Crystal  Symmetry  System  Theory  Remark  Surface energy [J/m²]
AlNi$_{2}$Zr  P6$_{3}$/mmc, No. 194  (0001) surface, NSP calculation  DFT-r2SCAN  -  2.04
LiMgO$_{4}$P  Cmcm, No. 63  (011) surface  DFT-r2SCAN  -  0.92
CaGe$_{3}$Pa  Immm, No. 71  (001) surface  DFT-r2SCAN  -  0.49
BaSrZr2O6  Fm-3m  (100) surface  r2SCAN+rVV10  -  1.34
HfMoTc$_{2}$  Fm$\bar{3}$m, No. 225  (110) surface  r2SCAN+rVV10  -  3.14
Nb$_{3}$S$_{6}$Sn$_{2}$  P$\bar{6}$2m, No. 189  (0001) surface, alternative termination  DFT-r2SCAN  -  0.27
CuMo2N3  P-6m2  (10-10) surface  r2SCAN+rVV10  -  2.61
NbIr3  Pm-3m  (111) surface  DFT-r2SCAN  -  2.81
LaLiSn  F$\bar{4}$3m, No. 216  (210) surface  DFT-PBE  -  0.66
LiAlSnO4  Imma  (001) surface, another cut  DFT-r2SCAN  -  1.42
Br$_{5}$In$_{3}$Sn  P2$_{1}$/m, No. 11  (101) surface  r2SCAN+rVV10  -  0.17
Br$_{2}$OTi  C2, No. 5  (20$\bar{1}$) surface  r2SCAN+rVV10  -  0.23
B2 LuIr  Pm-3m  (211) surface  DFT-r2SCAN  -  1.99
fluorite-type H$_{2}$Rh  -  (110) surface  r2SCAN+rVV10  -  1.36
As$_{2}$Rb$_{3}$Tl  Ibam, No. 72  (211) surface  r2SCAN+rVV10  perhaps lowered by a distortion  0.27
N$_{2}$PaRa  R$\bar{3}$m, No. 166  (0001) surface, alternative termination  DFT-r2SCAN  -  0.92